monoclinic AuRhS2 [C2/c] was studied in r2SCAN, where its ⟨q_Bader⟩(Au) equals 0.18 e, its ⟨q_Bader⟩(Rh) equals 0.64 e and its ⟨q_Bader⟩(S) equals -0.41 e. tetragonal Cs2SrSnBr6 [P4/mmm] was studied in r²SCAN+rVV10, where its ⟨q_Bader⟩(Cs) equals 0.89 e, its ⟨q_Bader⟩(Sr) equals 1.56 e, its ⟨q_Bader⟩(Sn) equals 1.20 e and its ⟨q_Bader⟩(Br) equals -0.76 e. Within r²SCAN+rVV10, C5H8O5Zn [P21/c] is found to have a ⟨q_Bader⟩(Zn) of 1.42 e, a ⟨q_Bader⟩(H) of 0.18 e, a ⟨q_Bader⟩(C) of 0.68 e and a ⟨q_Bader⟩(O) of -1.26 e. Within r²SCAN+rVV10, orthorhombic CsNiPu2Se4 [Cmcm] is found to have a ⟨q_Bader⟩(Cs) of 0.77 e, a ⟨q_Bader⟩(Ni) of 0.38 e, a ⟨q_Bader⟩(Pu) of 1.68 e and a ⟨q_Bader⟩(Se) of -1.13 e. Within r2SCAN, tetragonal SrMgAlSn2 [I-4m2] is found to have a ⟨q_Bader⟩(Sr) of 1.40 e, a ⟨q_Bader⟩(Mg) of 1.53 e, a ⟨q_Bader⟩(Al) of 0.48 e and a ⟨q_Bader⟩(Sn) of -1.70 e. MnSiB [P21/m] was studied in r2SCAN, where its ⟨q_Bader⟩(Mn) equals 0.27 e, its ⟨q_Bader⟩(Si) equals 0.32 e and its ⟨q_Bader⟩(B) equals -0.59 e. rhombohedral AgScS2 [R3m] was studied in r2SCAN, where its ⟨q_Bader⟩(Ag) equals 0.52 e, its ⟨q_Bader⟩(Sc) equals 1.86 e and its ⟨q_Bader⟩(S) equals -1.19 e. Within r2SCAN, orthorhombic MoRh2Pt [Amm2] is found to have a ⟨q_Bader⟩(Mo) of 1.11 e, a ⟨q_Bader⟩(Rh) of -0.25 e and a ⟨q_Bader⟩(Pt) of -0.60 e.